PBEsol ΔSCF on r2SCAN geometries predicts that the H-N pair (H_i–N_i) in wurtzite AlN [P63mc] (charge 0, atom: N with 4 Al at 1.84 to 1.89 Å, 2.5 Å from the defect) (remark: such values missed their lab check) has a N 1s core-electron binding energy shift (ΔCEBE) relative to the pristine lattice of -0.31 eV.

scalar-relativistic PBE0 predicts that an isolated system of one neutral chlorine atom and one neutral gallium atom (lowest state identified, atoms colliding head-on, vs. initial relative kinetic energy) (remark: not checked against measurements) has a distance of closest approach at 1 eV of 1.599 Å, a distance of closest approach at 3 eV of 1.541 Å, a distance of closest approach at 10 eV of 1.407 Å, a distance of closest approach at 30 eV of 1.212 Å, a distance of closest approach at 100 eV of 0.942 Å and a distance of closest approach at 300 eV of 0.710 Å.